Simulation summary

A-type Y₂O₃ by GW (G0W0 from r2SCAN) => calculated bandgap energy 6.33 eV [expt.: Y2O3 (Ia-3): band gap = 5.6 eV (approximate value)]
SrFeZnP (space group P4/nmm, no. 129) by r2SCAN+rVV10 => NN Fe–P separation 2.29 Å, shortest Zn–Zn distance 2.67 Å, NN Sr–P separation 3.09 Å
Y₂Mo₂Si₂C (space group C2/m, no. 12) by DFT (r2SCAN) => yttrium 4d occupation number per atom 2.0, molybdenum 4d occupation number per atom 5.3, EF-referenced center of mass of the occupied Mo 4d partial DOS -2.65 eV, silicon 3p occupation number per atom 2.9, EF-referenced center of mass of the occupied Si 3p partial DOS -3.13 eV, carbon 2p occupation number per atom 3.2
NdSeS (space group P2₁/c, no. 14) by hybrid DFT (HSE06) (remark: 4f levels left out) => calculated bandgap energy 0.00 eV
Ti₃Nb₂In₃ (space group Immm, no. 71) by DFT (r2SCAN) => indium 5p occupation number per atom 2.4, EF-referenced center of mass of the occupied In 5p partial DOS -3.00 eV
LiMnF₄ (space group P2₁/c, no. 14) by r2SCAN+U => second-order elastic constant C11 96.4 GPa, second-order elastic constant C12 43.8 GPa, second-order elastic constant C13 38.3 GPa, second-order elastic constant C22 91.3 GPa, second-order elastic constant C23 56.0 GPa, second-order elastic constant C33 113 GPa
Sr₂Pd₆ZnB (space group R-3m, no. 166) by DFT (r2SCAN) => shear elastic modulus 37.4 GPa, modulus of elasticity 99.4 GPa, Poisson's coefficient ν 0.33, mass per unit volume 7.98 g/cm^3, bulk modulus B 98.0 GPa, universal elastic anisotropy index 0.56
Y5Mg24 (space group I-43m) by DFT (r2SCAN) => orbital-resolved DOS at EF for Y 4d (eV⁻¹ per Y atom) 1.73
LiV₂B₆ (space group P6/mmm, no. 191) by DFT (r2SCAN) => unscreened free-carrier plasma energy ħω_p 4.18 eV, lowest unscreened intraband plasma energy over electric-field directions 2.94 eV, −ε′/ε″ (633 nm) 0.30, opaque-surface solar absorptance α_sol 39 %, light transmittance τv of a 10 nm layer 23 %, energy width ΔE of the hyperbolic window 0.00 eV
Ca₃Cu₆Zn₂ (space group Im-3m, no. 229) by DFT (r2SCAN) => compression modulus 67 GPa
Rb₅SbS₄Br₂ (space group Amm2, no. 38) by r2SCAN+rVV10 => effective mass of electrons along the crystallographic c axis 1.3 m_0, electron mass parallel to the b-axis 1.4 m_0, me*[100] 1.6 m_0
Sc₂S (space group P6₃mc, no. 186) by hybrid DFT (HSE06) => largest magnitude of the magnetisation integrated over one Sc-centred atomic sphere 0.13 Bohr magnetons